{"compound": "Mg2RuCoSb2", "space_group": "C2/c", "system": "iron on the cobalt site (FeCo), 1 out of 4", "method": "GGA-PBEsol", "substitution energy E_sub [eV]": 0.34}
{"compound": "V3Mo2Ru", "space_group": "P4/mmm", "system": "nickel on the ruthenium site (Ni_Ru), 1 out of 4", "method": "GGA-PBEsol", "density of states N(E) averaged over approximately EF ± 0.4 eV [states/eV per atom]": 0.821}